First-principles data

r2SCAN meta-GGA gives Y8RhPt5 (I-4) a minimum Y–Rh interatomic distance of 2.77 angstrom and a minimum Y–Pt interatomic distance of 2.82 angstrom.
r2SCAN meta-GGA gives Fe10Si (C2/m) a closest Fe–Fe contact distance of 2.44 angstrom and a minimum Fe–Si interatomic distance of 2.47 angstrom.
r2SCAN meta-GGA predicts that Sc2TaAl9 (P4/mmm) has a closest Al–Al contact distance of 2.82 angstrom, a minimum Ta–Al interatomic distance of 2.82 angstrom and a minimum Sc–Al interatomic distance of 2.86 angstrom.
r2SCAN meta-GGA gives Y3Ga5HfO14 (P321) a minimum Ga–O interatomic distance of 1.80 angstrom, a minimum Hf–O interatomic distance of 2.08 angstrom and a minimum Y–O interatomic distance of 2.25 angstrom.
r2SCAN+rVV10 predicts that C15H17N3O5 (P21) has a minimum C–H interatomic distance of 1.08 angstrom, a closest N–N contact distance of 1.13 angstrom, a minimum C–O interatomic distance of 1.21 angstrom and a closest C–C contact distance of 1.39 angstrom.
r2SCAN meta-GGA gives Ca5In4Sn (P4/mmm) a minimum Ca–In interatomic distance of 3.29 angstrom and a minimum Ca–Sn interatomic distance of 3.32 angstrom.
r2SCAN meta-GGA gives MgIn2F4 (C2/c) a minimum Mg–F interatomic distance of 1.99 angstrom and a minimum In–F interatomic distance of 2.34 angstrom.
r2SCAN meta-GGA predicts that K2SrNb6Cl18 (R-3) has a minimum Nb–Cl interatomic distance of 2.46 angstrom, a minimum Sr–Cl interatomic distance of 2.92 angstrom and a minimum K–Cl interatomic distance of 3.31 angstrom.
r2SCAN+rVV10 predicts that Y2PbAt2 (R-3m) has a minimum Y–Pb interatomic distance of 3.06 angstrom and a minimum Y–At interatomic distance of 3.27 angstrom.
r2SCAN meta-GGA gives HfFe4Pt (F-43m) a closest Fe–Fe contact distance of 2.43 angstrom, a minimum Fe–Pt interatomic distance of 2.86 angstrom and a minimum Hf–Fe interatomic distance of 2.86 angstrom.
r2SCAN meta-GGA predicts that Ca2MnN2 (C2/m) has a minimum Mn–N interatomic distance of 1.81 angstrom and a minimum Ca–N interatomic distance of 2.33 angstrom.
r2SCAN+rVV10 gives Y6Ir2AuTe3 (C2/m) a minimum Y–Ir interatomic distance of 2.78 angstrom, a minimum Y–Au interatomic distance of 2.95 angstrom and a minimum Y–Te interatomic distance of 3.08 angstrom.